Calculated properties

Task: estimate the r2SCAN result for Co4Fe3Ge2 (space group P-3m1).
Answer: ρλ product along the least favorable axis 14.8 ×10⁻¹⁶ Ω m² and transport spin polarization P_t 89 %